DFT results

* HfTaTi2O8 [C2/m], +4.5% biaxial strain in the (001) plane: MS-B86bl net spin moment 0.08 μB per atom
* K3AsP2 [C2/c], +0.8% uniaxial strain along [100]: PBEsol atomic volume 32.2 A^3/atom
* KHgN3O6 [No. 146]: r²SCAN ΔHf -0.52 eV per atom
* Pb2ScBiO6 [No. 148], [0001] axis strained by +1.5%, remaining dimensions unchanged: r²SCAN energy relative to the unstrained structure 1.249 meV per atom, applied uniaxial stress (σ > 0 for tension) 2.342 GPa